Simulation summary

Calculations on an adlayer of CH2CHCH2 on Al-terminated Ni2Al3(10-11) (1.21 nm² cell) with rev-vdW-DF2 (remark: not checked against measurements) yield a mean energy of formation per adsorbate from CH4(g) and H2(g) at 0.8 per nm² of 1.60 eV, a mean energy of formation per adsorbate from CH4(g) and H2(g) at 1.7 per nm² of 1.71 eV, a mean energy of formation per adsorbate from CH4(g) and H2(g) at 2.5 per nm² of 1.79 eV, a mean energy of formation per adsorbate from CH4(g) and H2(g) at 3.3 per nm² of 1.99 eV, a mean energy of formation per adsorbate from CH4(g) and H2(g) at 4.1 per nm² of 2.20 eV and a mean energy of formation per adsorbate from CH4(g) and H2(g) at 5.0 per nm² of 2.38 eV.

With rev-vdW-DF2, we obtain for an adlayer of CH on Al/Cu-terminated θ-CuAl2(101) (1.41 nm² cell) (remark: not checked against measurements; the surface itself rearranges) a mean energy of formation per adsorbate from CH4(g) and H2(g) at 4.3 per nm² of 1.58 eV and a mean energy of formation per adsorbate from CH4(g) and H2(g) at 6.4 per nm² of 1.58 eV.

With optB88-vdW//rev-vdW-DF2, we obtain for η2-CuAl(001) (Al/Cu-terminated, axes b < c < a) with an Al(CH3) adlayer (in-plane cell area 1.23 nm²) (remark: not checked against measurements; the surface itself rearranges; at best metastable in rev-vdW-DF2) an average formation energy per adsorbate at a coverage of 11.4 nm⁻², relative to bulk Al and gas-phase CH4 and H2 of 0.61 eV.

With r2SCAN+rVV10//rev-vdW-DF2, we obtain for an adlayer of atomic N on Ir(100) (1.19 nm² cell) (remark: lies above a mixture of thinner and denser layers in rev-vdW-DF2) an adlayer formation energy per adsorbate at 3.4/nm², with gas-phase N2 as the reference state of -0.26 eV.